DFT results

With CCSD(T)//ωB97X-D3(BJ), we obtain for the gas-phase dissociative electron attachment e⁻ + Me2NNH2 → CH3N(CH2)NH2 + H⁻ (parent molecule: 1,1-dimethylhydrazine) (remark: not checked against measurements) a thermodynamic threshold energy at 0 K of 3.24 eV.

Calculations on atomic Cl adsorbed on Al/Sc-terminated Al3Sc(111) precovered with 13.8 Al per nm² (1.16 nm² cell) with RPBE//rev-vdW-DF2 (remark: the same calculation in rev-vdW-DF2 missed its lab check on clean surfaces) yield an adsorption energy, with more negative values meaning stronger binding of -3.22 eV and an adsorption energy relative to that on the clean surface (positive = destabilized) of 0.30 eV.

With rev-vdW-DF2, we obtain for an ordered monolayer of the thiol C12H23F3S (R-SH → RS* + ½ H2, R = 12,12,12-trifluorododecyl) on pristine Ru(0001) (3.97 molecules per nm², 1 per cell) (remark: this kind of calculation missed its lab check; such changes were mostly too negative) a work function difference (coated minus uncoated) of -0.88 eV.

Calculations on the gas-phase reaction of RhCl(CO)2 with SiH4 giving the oxidative-addition product RhH(SiH3)Cl(CO)2 with CCSD(T)//ωB97X-D3(BJ) (remark: the same calculation in ωB97M-V missed its lab check on transition metals' reaction enthalpies) yield an enthalpy of reaction at 298 K of -84.6 kJ/mol.